Computed values

Crystal, Case, Method, Remark, Result
ClF₃ adsorbed on GaN(0001) with OH on 3/4 of the top Ga atoms and H₂O on the remaining 1/4, "coverage 0.95 per nm², intact", r2SCAN+rVV10, "the slab has an unscreened polarization field; the surface is metastable, as it has a lower form; at best metastable, as a reacted form is lower in r2SCAN+rVV10", deformation energy of the surface 0.88 eV; deformation energy of the adsorbate 0.51 eV; interaction energy of the deformed adsorbate and surface -2.36 eV; nonlocal dispersion term of the adsorption energy -0.23 eV; zero-point energy change on adsorption 0.03 eV; highest harmonic wavenumber of the adsorbate 637 cm-1
CF₄ on hydroxylated wz-ZnO(0001) with 5.6 nm⁻² bridging OH, "coverage 0.92 per nm², intact", r2SCAN+rVV10, the slab has an unscreened polarization field, deformation energy of the surface 0.01 eV; deformation energy of the adsorbate 0.00 eV; interaction energy of the deformed adsorbate and surface -0.33 eV; nonlocal dispersion term of the adsorption energy -0.21 eV; zero-point energy change on adsorption 0.01 eV; highest harmonic wavenumber of the adsorbate 1231 cm-1
"RuO₄ adsorbed on germanium (100)-(2×1) with one OH and one H on every dimer, the OH groups lined up on the same side of the row", "coverage 0.78 per nm², intact", r2SCAN+rVV10, "the gap nearly closes, so it's sensitive to the cell and method; at best metastable, as a reacted form is lower in r2SCAN+rVV10", deformation energy of the surface 0.04 eV; deformation energy of the adsorbate 0.09 eV; interaction energy of the deformed adsorbate and surface -0.94 eV; nonlocal dispersion term of the adsorption energy -0.32 eV; zero-point energy change on adsorption 0.01 eV; highest harmonic wavenumber of the adsorbate 960 cm-1
"WF6 adsorbed on hydroxylated monoclinic ZrO2(001), with 7.5 bridging OH per nm²", "coverage 0.93 per nm², intact", r2SCAN+rVV10, "at best metastable, as a reacted form is lower in r2SCAN+rVV10", deformation energy of the surface 1.17 eV; deformation energy of the adsorbate 2.77 eV; interaction energy of the deformed adsorbate and surface -5.52 eV; nonlocal dispersion term of the adsorption energy -0.46 eV
MgCp2 adsorbed on bare Cu(100), "coverage 0.99 per nm², intact", r2SCAN+rVV10, "at best metastable, as a reacted form is lower in r2SCAN+rVV10", deformation energy of the surface 0.03 eV; deformation energy of the adsorbate 0.04 eV; interaction energy of the deformed adsorbate and surface -1.14 eV; nonlocal dispersion term of the adsorption energy -0.54 eV
aniline adsorbed on clean ZrN(100), "coverage 0.73 per nm², intact", r2SCAN+rVV10, -, deformation energy of the surface 0.22 eV; deformation energy of the adsorbate 0.10 eV; interaction energy of the deformed adsorbate and surface -2.00 eV; nonlocal dispersion term of the adsorption energy -0.61 eV
ZrCp(NMe2)3 adsorbed on bare bixbyite Y2O3(111), "coverage 0.52 per nm², intact", r2SCAN+rVV10, -, deformation energy of the surface 0.98 eV; deformation energy of the adsorbate 2.68 eV; interaction energy of the deformed adsorbate and surface -6.59 eV; nonlocal dispersion term of the adsorption energy -1.01 eV
hexafluorobutadiene adsorbed on α-cristobalite SiO2(101) with 4.9 F per nm², "coverage 0.61 per nm², intact", r2SCAN+rVV10, -, deformation energy of the surface 0.01 eV; deformation energy of the adsorbate 0.01 eV; interaction energy of the deformed adsorbate and surface -0.50 eV; nonlocal dispersion term of the adsorption energy -0.30 eV
"acetylacetone (enol) adsorbed on hydroxylated α-Al2O3(0001), with 5.1 terminal OH and 5.1 bridging OH per nm²", "coverage 0.73 per nm², intact", r2SCAN+rVV10, a bond of the surface opens, deformation energy of the surface 1.60 eV; deformation energy of the adsorbate 1.12 eV; interaction energy of the deformed adsorbate and surface -4.25 eV; nonlocal dispersion term of the adsorption energy -0.45 eV
Ti(NMe2)4 adsorbed on bare bixbyite In2O3(111), "coverage 0.56 per nm², intact", r2SCAN+rVV10, -, deformation energy of the surface 0.48 eV; deformation energy of the adsorbate 1.72 eV; interaction energy of the deformed adsorbate and surface -5.02 eV; nonlocal dispersion term of the adsorption energy -1.03 eV
"CF2 adsorbed on fluorinated MgO(111), with 13.1 bridging F per nm²", "coverage 1.09 per nm², intact", r2SCAN+rVV10, -, deformation energy of the surface 0.00 eV; deformation energy of the adsorbate 0.00 eV; interaction energy of the deformed adsorbate and surface -0.16 eV; nonlocal dispersion term of the adsorption energy -0.10 eV; zero-point energy change on adsorption 0.02 eV; highest harmonic wavenumber of the adsorbate 1212 cm-1
"B₂H₆ on NH-terminated θ-TaN(0001), a complete NH layer occupying the next N sites", "coverage 1.12 per nm², intact", r2SCAN+rVV10, an idealized termination, deformation energy of the surface 0.03 eV; deformation energy of the adsorbate 0.00 eV; interaction energy of the deformed adsorbate and surface -0.34 eV; nonlocal dispersion term of the adsorption energy -0.21 eV